Simulation summary

When the SiGe (010) surface in No. 8 (hydrogen-terminated film, 5.9 Å thick) is calculated with PBEsol, the E<sub>vac</sub> − E<sub>VBM</sub> is 4.69 eV.
We ran MS2 on the GaAl<sub>2</sub>P<sub>3</sub> (11-20) surface in No. 156 (5.8 Å thick film) and found that its E<sub>vac</sub> − E<sub>VBM</sub> is 5.79 eV.
We ran PBEsol+D3(BJ) on the 4H-silicon carbide (10-10) surface in No. 186 (hydrogen-terminated film, 10.7 Å thick) and found that its E<sub>vac</sub> − E<sub>VBM</sub> is 4.86 eV.
We ran r²SCAN on the (010) face of Na<sub>2</sub>SeO<sub>4</sub> (sodium selenate) in No. 70 (10.4 Å thick film) and found that its E<sub>vac</sub> − E<sub>VBM</sub> is 7.51 eV.